We ran harmonic transition-state theory on optB88-vdW//rev-vdW-DF2 on HCl(a) → Cl(a) + H(a) on the Mo(110) surface predosed with oxygen to a coverage of 10.7 atoms/nm² (1.12 nm² surface supercell) (remark: the same calculation in rev-vdW-DF2 missed its lab check on clean surfaces' barriers; the layer has a lower arrangement that the search missed; any barrier to entering the layer is left out; the saddle is mainly another motion than the bond's breaking) and found that its log10 of the reactive sticking coefficient at 300 °C, neglecting site blocking by the layer is -0.3.
We ran harmonic transition-state theory on r2SCAN+rVV10//rev-vdW-DF2 on CH3CH(CH3)OH(ads) → CH3C(CH3)OH(ads) + H(ads) on Rh(111) at a CO precoverage of 9.9 nm⁻² (1.01 nm² surface supercell) (remark: the same calculation in rev-vdW-DF2 missed its lab check on clean surfaces' barriers; the barrier may be too low, as DFT didn't follow the whole path; any barrier to entering the layer is left out; the slab's lower magnetic state isn't used; may be too fast, as any rise to the separated fragments isn't counted) and found that its log10 of the reactive sticking coefficient at 300 °C, neglecting site blocking by the layer is -1.7.
When the reaction Ru(PhEt)(chd)* → Ru(cyclo[C(CHCH3)CHCHCHCHCH])(chd)* + H* on Ru(0001) precovered with 1.3 PhEt per nm² (1.59 nm² cell, PhEt: ethylbenzene, chd: 1,3-cyclohexadiene) is calculated with harmonic transition-state theory on RPBE//rev-vdW-DF2 (remark: any barrier to entering the layer is left out; may be too fast, as any rise to the separated fragments isn't counted), the log10 of the reactive sticking coefficient at 300 °C, neglecting site blocking by the layer is -23.1.
We ran harmonic transition-state theory on optB88-vdW//rev-vdW-DF2 on the reaction Ir(EtCp)(cod)* → Ir(cyclo[C(CHCH3)CHCHCHCH])(cod)* + H* on Ir(111) precovered with 5.0 O per nm² (1.61 nm² cell, cod: 1,5-cyclooctadiene) (remark: the same calculation in rev-vdW-DF2 missed its lab check on clean surfaces' barriers; any barrier to entering the layer is left out; may be too fast, as any rise to the separated fragments isn't counted) and found that its log10 of the reactive sticking coefficient at 300 °C, neglecting site blocking by the layer is 0.0.
We ran harmonic transition-state theory on rev-vdW-DF2 on the reaction Cu(hfac)2* → Cu(hfac)* + hfac* on Al-terminated θ-CuAl2(001) precovered with 3.8 CH3 per nm² (1.83 nm² cell, hfac: hexafluoroacetylacetonate) (remark: this method missed its lab check on clean surfaces' barriers; the saddle has no imaginary mode on a rigid slab; the surface itself rearranges; the search may have missed a lower arrangement of the layer; may be too fast, as any rise to the separated fragments isn't counted) and found that its log10 of the reactive sticking coefficient at 300 °C, neglecting site blocking by the layer is 0.0.
When the reaction Ni(CO)4* → Ni(CO)3* + CO* on Al/Ni-terminated NiAl(110) precovered with 12.8 Al per nm² (0.94 nm² cell) is calculated with harmonic transition-state theory on RPBE//rev-vdW-DF2 (remark: the saddle has no imaginary mode on a rigid slab; the surface itself rearranges; may be too fast, as any rise to the separated fragments isn't counted), the log10 of the probability of reaction per surface impingement from the gas at 300 °C is -21.5.
We ran harmonic transition-state theory on optB88-vdW//rev-vdW-DF2 on the reaction N2* → 2 N* on Si-terminated tetragonal MoSi2(112) precovered with 16.9 Si per nm² (1.24 nm² surface supercell) (remark: the same calculation in rev-vdW-DF2 missed its lab check on clean surfaces' barriers; the layer has a lower arrangement that the search missed; the surface itself rearranges; counts from the reactant's rearranged layer) and found that its log10 of the probability of reaction per surface impingement from the gas at 300 °C is -7.1.